Computed values

- InAgNi₂ [No. 164], Mg at the In position (Mg(In)) (6-fold site), substituted fraction x = 1/9: DFT-PBEsol substitutional energy 0.31 eV